Computed values

Formula, Symmetry, Theory, ρ [g/cm^3], Decomposition energy (negative if stable) [meV/atom], Atomization energy per atom [eV atom⁻¹], D(EF) [per eV per atom]
Sr2Au2BiAs, "Pmma, No. 51", r2SCAN+rVV10, 8.78, 18, 3.78, 0.03